According to r2SCAN, Mg3K2RbH9 in R-3m, No. 166 has an E_form of -0.3 eV atom⁻¹. At the r2SCAN level, Ti3CO3 in P21/m, No. 11 shows an E_form of -2.5 eV atom⁻¹. At the r2SCAN level, Ga4Ru2Sc3 in C2/m, No. 12 shows an E_form of -0.7 eV atom⁻¹. At the r2SCAN+rVV10 level, CeRbP2S6 in P21/c, No. 14 shows an E_form of -1.2 eV atom⁻¹. At the r2SCAN level, Ni2Sr3Ge4 in C2/m, No. 12 shows an E_form of -0.6 eV atom⁻¹. According to r2SCAN, YCu2Ge2 in I4/mmm has an E_form of -0.6 eV atom⁻¹. At the r2SCAN+rVV10 level, BaK4P2S8 in Ibam, No. 72 shows an E_form of -1.3 eV atom⁻¹. According to r2SCAN, V5As3 in Pnma, No. 62 has an E_form of -0.6 eV atom⁻¹. According to r2SCAN+rVV10, PaAg2Tl2Se4 in C2/m, No. 12 has an E_form of -0.8 eV atom⁻¹. At the r2SCAN level, Al4CoBaSi2 in P4/mmm, No. 123 shows an E_form of -0.3 eV atom⁻¹. According to r2SCAN, Ir7Ca4Sb6 in Im-3m, No. 229 has an E_form of -0.6 eV atom⁻¹. At the r2SCAN+rVV10 level, Sn2La4I3 in P-3m1, No. 164 shows an E_form of -1.3 eV atom⁻¹. According to r2SCAN, TlMgAcH in P4/nmm, No. 129 has an E_form of -0.5 eV atom⁻¹. At the r2SCAN+U level, CuCoAlO4 in P4122 shows an E_form of -1.8 eV atom⁻¹. According to r2SCAN, Zn6Au5Ag in Cmmm, No. 65 has an E_form of -0.2 eV atom⁻¹. According to r2SCAN+rVV10, Mn12Rb7Sb12 in C2/m, No. 12 has an E_form of -0.4 eV atom⁻¹. At the r2SCAN level, InTi2HfC in P4/mmm, No. 123 shows an E_form of -0.6 eV atom⁻¹. At the r2SCAN+rVV10 level, BiSn5Se6 in C2/m shows an E_form of -0.4 eV atom⁻¹. According to r2SCAN+U, IrCoYb2O6 in C2/m, No. 12 has an E_form of -2.2 eV atom⁻¹. According to r2SCAN, CuRhCa4 in C2/c, No. 15 has an E_form of -0.2 eV atom⁻¹. According to r2SCAN, Sn2CoZr6 in P-62m, No. 189 has an E_form of -0.4 eV atom⁻¹. At the r2SCAN level, SbP4O12 in P21, No. 4 shows an E_form of -2.0 eV atom⁻¹. At the r2SCAN level, V3NbC2P2 in P3m1, No. 156 shows an E_form of -0.8 eV atom⁻¹. At the r2SCAN level, AgMgGe2O6 in C2/c shows an E_form of -1.7 eV atom⁻¹. According to r2SCAN, Pd3CuNa4O8 in C2/m, No. 12 has an E_form of -1.1 eV atom⁻¹. At the r2SCAN level, La8Co2Ag3 in C2/m shows an E_form of -0.1 eV atom⁻¹. At the r2SCAN level, Ca3Sr2Ge4 in P21/c, No. 14 shows an E_form of -0.7 eV atom⁻¹. At the r2SCAN level, FeMgY3 in C2/m, No. 12 shows an E_form of 0.0 eV atom⁻¹. At the r2SCAN level, RuWV4 in P4/mmm, No. 123 shows an E_form of -0.2 eV atom⁻¹. According to r2SCAN, BaRh(PO4)2 in C2/m has an E_form of -2.3 eV atom⁻¹. According to r2SCAN+rVV10, PaCsAt6 in R-3m, No. 166 has an E_form of -1.0 eV atom⁻¹. According to r2SCAN, AlCo2ZrSc in Imm2, No. 44 has an E_form of -0.4 eV atom⁻¹.